1. AlMe2Cl adsorbed on α-cristobalite SiO2(101) with 4.9 NH2 per nm², coverage 0.61 per nm², intact: r²SCAN+rVV10 (remark: the surface is metastable, as it has a lower form) d_min(Al_ads-N_surf) 2.00 Å, min. d(H···Cl), H-bond with surface N-H as the donor 2.56 Å, largest Al-Cl bond length change, adsorbed minus free molecule 0.085 Å, largest Al-C bond length change, adsorbed minus free molecule 0.036 Å
2. a-InGaZnO₄ obtained at a quenching rate of 3 K ps⁻¹, Zn atom (bonded to 4 O; 2.41 Å from the defect) at an O vacancy holding two H (charge +2; as one H on metal and a hydroxyl; the missing O was bonded to 3 Ga; nearest metals Ga at 1.6 Å, Ga at 2.1 Å, Ga at 2.7 Å, Ga at 2.9 Å and In at 3.4 Å): LAK on r²SCAN geometries (remark: such values missed their lab check; a learned potential made the glass; includes a lasting rearrangement of the glass) ⁶⁷Zn quadrupolar coupling constant C_Q 20.8 MHz
3. Ni₅Al₃ [Cmmm, orthorhombic], off-center O on the Al site, the 4j Al site, with the a axis shorter than b: DFT (r2SCAN) (remark: not checked against measurements) formation energy relative to the most stable O site in the extreme Ni-rich limit, where a native defect has zero formation energy 1.33 eV, formation energy relative to the most stable O site in the extreme Al-rich limit, where a native defect has zero formation energy 2.23 eV, formation energy relative to the most stable O site, at the midpoint of the chemical potential range 1.78 eV
4. the reaction Ti(N(CH3)2)(NH2)* → Ti(NH2)* + N(CH3)2* on N/Ti-terminated TiN(100): rev-vdW-DF2 (remark: this method missed its lab check) ETS − EIS, with the adsorbed reactant as initial state 2.00 eV
5. clean Ru(0001), reaction RuCp2 → C10H9Ru* + H* (by C-H scission; RuCp2 = bis(cyclopentadienyl)ruthenium) at a full inhibitor layer of butanethiol (bound by BuSH → C4H9S* + ½ H2; 5.7 per nm²), lateral cell area 1.57 nm², under 10 Pa of gas: transition-state theory on rev-vdW-DF2//r²SCAN+rVV10 (remark: not checked against measurements; from a constrained structure, not a true saddle; with estimated vibrations) log k (base 10, k in s⁻¹) for the surface reaction from the adsorbed state at 250 °C -48.2
6. IrAl [Pm-3m], Cl migration by the interstitial mechanism: r²SCAN + harmonic transition-state theory (remark: not checked against measurements; the real crystal is probably full of vacancies, unlike this ideal one; the small cell strains the interstitial, raising its energy; the small cell strains the saddle, raising its energy; most of the impurity would be trapped at vacancies, so a measured diffusivity would be lower) log₁₀[D(100 °C)/(m² s⁻¹)] -15.3, log₁₀[D(400 °C)/(m² s⁻¹)] -11.5, log₁₀[D(800 °C)/(m² s⁻¹)] -9.8, diffusion activation energy Q (from the slope of the Arrhenius plot at 400 °C) 0.62 eV, log₁₀[D₀/(m² s⁻¹)] at 400 °C -6.8
7. MoSe₂ (3 layers, stacked AbA BcB CaC), bottom-up stacking notation, uppercase anions, clamped-ion calculation with symmetric dual-gate doping and 300 K carriers, vacuum potentials extrapolated to the plane halfway between the outermost atoms and taken as top minus bottom: rev-vdW-DF2 (remark: the same calculation in r2SCAN+rVV10 missed its lab check) potential step ΔV at 3×10¹³ cm⁻² electron doping -41.6 mV
8. SiCl₄(ads) → SiCl₃(ads) + Cl(ads) on CoSi₂(110) with mixed Co/Si termination: harmonic transition-state theory on r²SCAN+rVV10//rev-vdW-DF2 (remark: the same calculation in rev-vdW-DF2 missed its lab check on barriers; the saddle is mainly another motion than the bond's breaking) log10 kf(200 °C) in s⁻¹ 5.8, log10 kf(300 °C) in s⁻¹ 6.9, log10 kf(400 °C) in s⁻¹ 7.7, log10 of the site-normalized backward rate constant in s⁻¹ at unit coverages, 300 °C -2.5, log10 of the reactive sticking probability at 300 °C -4.7
9. β-Si3N4 [P63/m], C on Si's site next to interstitial H, net spin 0 μB at charge +1 and 1 μB at charge 0: r²SCAN + one-dimensional multiphonon theory with HSE06 coupling (remark: one charge is never the lowest (negative U); one vibration describes it poorly; such values missed their lab check badly, and real capture can be far faster) direct NMP hole capture cross section, 300 K, charge state 0 2.4e-18 cm²
10. clean Mo(110), MoCl5 adsorbed on a full inhibitor layer of phenol (bound by phenol → C6H5O* + ½ H2; 2.6 per nm²), less one molecule per cell,, lateral cell area 1.54 nm², under 10 Pa of gas: transition-state theory on rev-vdW-DF2//r²SCAN+rVV10 (remark: not checked against measurements; with estimated vibrations) log10 of the equilibrium fractional coverage by the intact molecule at 400 °C, ignoring reactions 0.0
11. Nb2Se3 [P21/m], r2SCAN structure, axes b < a < c: r²SCAN+SOC + Boltzmann transport with a constant relaxation time (remark: the same calculation in r2SCAN missed its lab check on Hall coefficients for a constant mean free path; a component's sign depends on the scattering that is assumed; so anisotropic that a polycrystal's value can lie far from the mean) directionally averaged low-field Hall coefficient R0 at T = 295 K 6.76 ×10⁻¹⁰ m³/C
12. TiCl₄(ads) on bare monoclinic-phase WO₃(001), adsorbed as the whole molecule, 0.92 per square nanometre: r²SCAN+rVV10 (remark: not checked against measurements) adsorption energy, defined as E(adsorbate/surface) − E(surface) − E(free adsorbate) -1.15 eV
13. unsupported ultrathin film of rutile-phase SnO₂ (P42/mnm) consisting of 10 cation planes parallel to (100), nothing adsorbed on either face: r²SCAN+rVV10 (remark: not checked against measurements) effective coordination number (ECN) in cation layer 1 from the surface, top and bottom averaged 4.9, effective coordination number (ECN) in cation layer 2 from the surface, top and bottom averaged 6.0, effective coordination number (ECN) in cation layer 3 from the surface, top and bottom averaged 6.0, effective coordination number (ECN) in cation layer 4 from the surface, top and bottom averaged 6.0, effective coordination number (ECN) in cation layer 5 from the surface, top and bottom averaged 6.0
14. layered hexagonal GaN alloyed with Li and Zr (4.17% and 8.33% of the cation sublattice, respectively), flat layers imposed, σ = 0, single SQS configuration, Ga₄₂Zr₄Li₂N₄₈: DFT (LDA) (remark: not checked against measurements) a 3.323 Å, c-axis length 4.639 Å
15. otherwise H-covered Ge(110), band of the symmetric Si-Cl stretch of Cl bonded to Si (one mode per cell) at the reacting site after the step SiH2Cl2(g) → SiHCl2* + H* (at two bonded surface atoms (bare Ge and bare Ge)), 1.4 nm² cell: DFT-PBEsol (remark: the product may have lower forms) harmonic vibrational wavenumber ν̃ 505 cm⁻¹
16. clean Si(001)-(2×1) surface with a nearby As atom in the nearest equivalent top site without a bond to the reaction site, reaction SiH4(g) → SiH3* + H* (dissociative adsorption) at the two atoms of one dimer (bare Si and bare Si), 2.36 nm² supercell: r²SCAN+rVV10 Si-Si bond length of the newly formed bond in the product 2.34 Å, H-Si bond length of the newly formed bond in the product 1.49 Å
17. one Ni atom on free-standing monolayer 1H-MoTe2 with one Mo vacancy, at its deepest site: r²SCAN+rVV10 perpendicular distance from the mid-plane of the sheet 0.00 Å, Ni Bader charge 0.06 e, local magnetic moment on the Ni atom from Hirshfeld partitioning 0.00 μ_B, total magnetic moment 0 μ_B, minimum Ni–Te distance 2.56 Å
18. LiTaO₃ [R3c, rhombohedral], LiNbO₃-type crystal, [0001] tensile test, cell otherwise free to relax: HSE06 on r²SCAN geometries (remark: the same calculation in r2SCAN missed its lab check; in r2SCAN an instability sets in before the peak) theoretical tensile strength (estimated at the strain of the r2SCAN stress peak) 30.3 GPa
19. Σ97 (978)[11-2] symmetric tilt grain boundary in bcc W: DFT (r2SCAN) radius of the largest interstitial hole, to the nearest nucleus 2.22 Å
20. layered hexagonal (held flat) ZnO with Mg on 16.7% of the cation sites, clamped to the wurtzite phase's (0001) plane at +2% biaxial strain, one quasi-random Zn40Mg8O48 cell: r²SCAN+rVV10 (remark: not checked against measurements) a 3.296 Å, c-axis length 4.621 Å
21. 4H-SiC(000-1) that is otherwise covered with H, reaction CH3* → CH3(g) (desorption of a radical) at a surface C atom, adjacent C-H group, surface supercell of 0.98 nm²: r²SCAN+rVV10 (remark: not checked against measurements) energy of desorption 3.59 eV
22. unsupported 7-cation-layer HfO₂ (101) slab cleaved from the monoclinic P21/c phase, nothing adsorbed on either face: one-shot HSE06 on r²SCAN+rVV10 orbitals and geometries (remark: this method missed its lab check; the k-mesh can miss a band edge) average bulk-referenced IP of the two surfaces 7.09 eV
23. Rh(C₂H₄)₂(acac) surface species on the (111) facet of Rh, acac: acetylacetonate: optB88-vdW//rev-vdW-DF2 (remark: the same calculation in rev-vdW-DF2 missed its lab check) energy of adsorption (negative = exothermic) -2.48 eV, energy of formation from Rh(s), CH₄(g), H₂O(g) and H₂(g) 7.36 eV
24. sapphire (Al₂O₃), hafnium incorporated on the aluminum sublattice (HfAl), total magnetic moment 0 μB for q = +1 and 1 μB for q = 0: DD-r²SCAN (remark: such barriers missed their lab check, and real ones can be far lower) activation barrier for capture of an electron at charge +1, Marcus model 0.30 eV